First-principles data

formula  space group  theory  remark  result
trigonal In2GaAlSb4  P3m1  BEEF-vdW  -  volume 34 Å³ per atom
cubic ZrFeRhGa  F-43m  GGA-PBEsol  without LO-TO splitting  highest zone-center phonon 228 cm⁻¹